Calculated properties

rVV10 run on α-SnO [P4/nmm] finished: lowest zone-center optical phonon frequency (negative if imaginary) = 107.8 cm-1
DFT-PBEsol run on zinc blende cadmium telluride [F-43m], biaxial ε_∥ = +0.75%, (001) plane finished: lowest zone-center optical phonon frequency (negative if imaginary) = 140.6 cm-1
SevenNet-l3i5 (machine-learned potential) run on MgZnGe2O6 [R3] finished: lowest zone-center optical phonon frequency (negative if imaginary) = 122.5 cm-1
DFT (LDA) run on wurtzite cadmium selenide finished: lowest zone-center optical phonon frequency (negative if imaginary) = 29.83 cm-1
PBE+D3(BJ) run on Sn4Se5S3 [Cm], +3% axial strain in the [001] direction finished: lowest zone-center optical phonon frequency (negative if imaginary) = 58.72 cm-1
MACE-MPA-0 (machine-learned potential) run on wurtzite boron phosphide [P6_3mc], -3% axial strain in the [11-20] direction finished: lowest zone-center optical phonon frequency (negative if imaginary) = 189.1 cm-1
DFT-PBE run on Pb2SSe [R-3m], biaxial ε_∥ = +3%, (11-20) plane finished: lowest zone-center optical phonon frequency (negative if imaginary) = -56.45 cm-1
PET-OMat-S (machine-learned potential) run on WTiCN [R3m] finished: lowest zone-center optical phonon frequency (negative if imaginary) = 158.5 cm-1
PBE+D4 run on cubic SrF2 [Fm-3m], at 6 GPa finished: lowest zone-center optical phonon frequency (negative if imaginary) = 248.2 cm-1, average high-frequency dielectric constant = 2.282; vs experimental value: SrF2 (fluorite, Fm-3m) at ambient pressure: electronic permittivity = 2.07 (80 K)
DFT-PBEsol run on Al3Sn intermetallic [I4/mmm] finished: lowest zone-center optical phonon frequency (negative if imaginary) = 102.5 cm-1
MACE-MPA-0 (machine-learned potential) run on ZnCd3Te4 (zinc cadmium telluride) [P-43m], uniaxial ε_[110] = -3.6%, ε_⊥ = 0 finished: lowest zone-center optical phonon frequency (negative if imaginary) = 28.01 cm-1
SevenNet-0 (machine-learned potential) run on NiZnTe2 (nickel zinc telluride) [R3m] finished: lowest zone-center optical phonon frequency (negative if imaginary) = 34.98 cm-1
PET-OMat-S (machine-learned potential) run on sodium iron arsenide [P4/nmm] finished: lowest zone-center optical phonon frequency (negative if imaginary) = 123.5 cm-1
PET-OMAD-S+D3(BJ) (machine-learned potential) run on 2H-CuGaO2 [P63/mmc], +2% biaxial strain in the (0001) plane finished: lowest zone-center optical phonon frequency (negative if imaginary) = 43.41 cm-1
GFN1-xTB (tight binding) run on MoSSe [P-6m2], biaxial ε_∥ = +1.5%, (0001) plane (remark: doubtful: it relaxed to a cell whose proportions differ from the given one's by over 8%) finished: lowest zone-center optical phonon frequency (negative if imaginary) = 17.13 cm-1
PET-OMat-S (machine-learned potential) run on Cr4GeS8 [F-43m] finished: lowest zone-center optical phonon frequency (negative if imaginary) = 140.2 cm-1